DFT results

r2SCAN meta-GGA run on Mn2RhN (space group R-3m) finished: average partial charge on manganese by Bader partitioning = 1.11 e, average partial charge on rhodium by Bader partitioning = -0.69 e, average partial charge on nitrogen by Bader partitioning = -1.53 e
r2SCAN meta-GGA run on Sn4Cu2La3 (space group C2/m) finished: average partial charge on lanthanum by Bader partitioning = 1.39 e, average partial charge on copper by Bader partitioning = -0.39 e, average partial charge on tin by Bader partitioning = -0.85 e
r2SCAN meta-GGA run on W5V6Nb (space group Immm) finished: average partial charge on niobium by Bader partitioning = 0.26 e, average partial charge on vanadium by Bader partitioning = 0.66 e, average partial charge on tungsten by Bader partitioning = -0.84 e
r2SCAN meta-GGA run on ZnAgF3 (space group P4/mbm) finished: average partial charge on silver by Bader partitioning = 0.80 e, average partial charge on zinc by Bader partitioning = 1.52 e, average partial charge on fluorine by Bader partitioning = -0.77 e
r2SCAN+U run on ZnCrAs2O7 (space group P21/c) finished: average partial charge on zinc by Bader partitioning = 1.46 e, average partial charge on chromium by Bader partitioning = 1.54 e, average partial charge on arsenic by Bader partitioning = 2.86 e, average partial charge on oxygen by Bader partitioning = -1.25 e
r2SCAN meta-GGA run on Pd3MgSr2As4 (space group P-4m2) finished: average partial charge on strontium by Bader partitioning = 1.43 e, average partial charge on magnesium by Bader partitioning = 1.60 e, average partial charge on palladium by Bader partitioning = -0.49 e, average partial charge on arsenic by Bader partitioning = -0.75 e
r2SCAN meta-GGA run on Pt2RhFe (space group P4/mmm) finished: average partial charge on iron by Bader partitioning = 0.97 e, average partial charge on rhodium by Bader partitioning = -0.04 e, average partial charge on platinum by Bader partitioning = -0.46 e
r2SCAN meta-GGA run on SnCo2Sc2 (space group Cmmm) finished: average partial charge on scandium by Bader partitioning = 1.50 e, average partial charge on cobalt by Bader partitioning = -0.99 e, average partial charge on tin by Bader partitioning = -1.01 e
r2SCAN meta-GGA run on Mg4In3Sn2 (space group P-1) finished: average partial charge on magnesium by Bader partitioning = 1.43 e, average partial charge on indium by Bader partitioning = -0.89 e, average partial charge on tin by Bader partitioning = -1.52 e
r2SCAN meta-GGA run on ScSO5H (space group C2/c) finished: average partial charge on scandium by Bader partitioning = 2.22 e, average partial charge on hydrogen by Bader partitioning = 0.61 e, average partial charge on sulfur by Bader partitioning = 4.15 e, average partial charge on oxygen by Bader partitioning = -1.40 e
r2SCAN+rVV10 run on C10H11F3O2S (space group P21) finished: average partial charge on carbon by Bader partitioning = 0.20 e, average partial charge on hydrogen by Bader partitioning = 0.12 e, average partial charge on oxygen by Bader partitioning = -1.26 e, average partial charge on sulfur by Bader partitioning = 1.32 e, average partial charge on fluorine by Bader partitioning = -0.68 e
r2SCAN meta-GGA run on AgIrMg2 (space group P4/mmm) finished: average partial charge on magnesium by Bader partitioning = 1.60 e, average partial charge on iridium by Bader partitioning = -2.14 e, average partial charge on silver by Bader partitioning = -1.05 e
r2SCAN meta-GGA run on La2Cu7Zn2Al (space group P2/m) finished: average partial charge on lanthanum by Bader partitioning = 1.43 e, average partial charge on copper by Bader partitioning = -0.47 e, average partial charge on zinc by Bader partitioning = -0.23 e, average partial charge on aluminum by Bader partitioning = 0.89 e
r2SCAN meta-GGA run on Sn3GaV12 (space group Pmmm) finished: average partial charge on vanadium by Bader partitioning = 0.41 e, average partial charge on gallium by Bader partitioning = -1.13 e, average partial charge on tin by Bader partitioning = -1.27 e
r2SCAN+U run on Mn6Mg4TlO15 (space group R32) finished: average partial charge on thallium by Bader partitioning = 0.83 e, average partial charge on magnesium by Bader partitioning = 1.76 e, average partial charge on manganese by Bader partitioning = 1.89 e, average partial charge on oxygen by Bader partitioning = -1.28 e
r2SCAN meta-GGA run on IrSc2Y (space group Cmcm) finished: average partial charge on yttrium by Bader partitioning = 1.22 e, average partial charge on scandium by Bader partitioning = 0.98 e, average partial charge on iridium by Bader partitioning = -3.18 e
r2SCAN meta-GGA run on AlMgCsF6 (space group Imma) finished: average partial charge on cesium by Bader partitioning = 0.94 e, average partial charge on magnesium by Bader partitioning = 1.80 e, average partial charge on aluminum by Bader partitioning = 2.64 e, average partial charge on fluorine by Bader partitioning = -0.90 e
r2SCAN meta-GGA run on Ag2ScAsSe4 (space group Imma) finished: average partial charge on silver by Bader partitioning = 0.43 e, average partial charge on scandium by Bader partitioning = 1.79 e, average partial charge on arsenic by Bader partitioning = 0.64 e, average partial charge on selenium by Bader partitioning = -0.82 e
r2SCAN meta-GGA run on AuV8Ta3 (space group P3m1) finished: average partial charge on tantalum by Bader partitioning = 0.36 e, average partial charge on vanadium by Bader partitioning = 0.06 e, average partial charge on gold by Bader partitioning = -1.55 e
r2SCAN meta-GGA run on Al2Co3Fe (space group P4/mmm) finished: average partial charge on iron by Bader partitioning = 0.30 e, average partial charge on cobalt by Bader partitioning = -1.40 e, average partial charge on aluminum by Bader partitioning = 1.95 e
r2SCAN+rVV10 run on CaSbTe2 (space group P4/mmm) finished: average partial charge on calcium by Bader partitioning = 1.48 e, average partial charge on antimony by Bader partitioning = 0.27 e, average partial charge on tellurium by Bader partitioning = -0.87 e
r2SCAN meta-GGA run on Al9Pd2Ca3 (space group Immm) finished: average partial charge on calcium by Bader partitioning = 1.32 e, average partial charge on palladium by Bader partitioning = -2.04 e, average partial charge on aluminum by Bader partitioning = 0.01 e
r2SCAN+rVV10 run on ScOCl (space group Pmmn) finished: average partial charge on scandium by Bader partitioning = 2.07 e, average partial charge on oxygen by Bader partitioning = -1.37 e, average partial charge on chlorine by Bader partitioning = -0.70 e
r2SCAN meta-GGA run on SrTe3O8 (space group C2/c) finished: average partial charge on strontium by Bader partitioning = 1.68 e, average partial charge on tellurium by Bader partitioning = 2.77 e, average partial charge on oxygen by Bader partitioning = -1.25 e
r2SCAN+U run on Pu3TlO9 (space group P-1) finished: average partial charge on thallium by Bader partitioning = 0.84 e, average partial charge on plutonium by Bader partitioning = 2.69 e, average partial charge on oxygen by Bader partitioning = -0.99 e
r2SCAN+rVV10 run on Zr3SeCl7 (space group P3m1) finished: average partial charge on zirconium by Bader partitioning = 1.95 e, average partial charge on selenium by Bader partitioning = -1.03 e, average partial charge on chlorine by Bader partitioning = -0.69 e
r2SCAN+rVV10 run on C14H15N5S2 (space group P-1) finished: average partial charge on carbon by Bader partitioning = 0.25 e, average partial charge on hydrogen by Bader partitioning = 0.12 e, average partial charge on nitrogen by Bader partitioning = -1.12 e, average partial charge on sulfur by Bader partitioning = 0.11 e
r2SCAN meta-GGA run on CrAl3S6 (space group R3) finished: average partial charge on aluminum by Bader partitioning = 2.37 e, average partial charge on chromium by Bader partitioning = 1.41 e, average partial charge on sulfur by Bader partitioning = -1.42 e
r2SCAN meta-GGA run on Mg3ZrNi8 (space group P3m1) finished: average partial charge on magnesium by Bader partitioning = 1.58 e, average partial charge on zirconium by Bader partitioning = 1.48 e, average partial charge on nickel by Bader partitioning = -0.78 e
r2SCAN meta-GGA run on GdRb3Si2O7 (space group P63/mmc) finished: average partial charge on rubidium by Bader partitioning = 0.85 e, average partial charge on gadolinium by Bader partitioning = 2.23 e, average partial charge on silicon by Bader partitioning = 3.31 e, average partial charge on oxygen by Bader partitioning = -1.63 e
r2SCAN+U run on NbNi2BO6 (space group Pnma) finished: average partial charge on nickel by Bader partitioning = 1.37 e, average partial charge on niobium by Bader partitioning = 2.83 e, average partial charge on boron by Bader partitioning = 2.42 e, average partial charge on oxygen by Bader partitioning = -1.33 e
r2SCAN meta-GGA run on PdFeSb6 (space group C2/m) finished: average partial charge on iron by Bader partitioning = -0.09 e, average partial charge on palladium by Bader partitioning = -0.55 e, average partial charge on antimony by Bader partitioning = 0.11 e